Simulation summary

RPBE + dilute-defect thermodynamics with r2SCAN vibrations gives Si on Mo's site in MoSi2 in I4/mmm (remark: not checked against measurements; may not be converged with the cell's size) a log10 of the equilibrium defect concentration per lattice site at 400 °C in the stoichiometric crystal of -24.4, a base-10 logarithm of the equilibrium number of defects per lattice site at 400 °C in off-stoichiometric material with 0.2 at.% excess molybdenum of -53.6 and a base-10 logarithm of the equilibrium number of defects per lattice site at 400 °C in off-stoichiometric material with 0.2 at.% excess silicon of -5.5.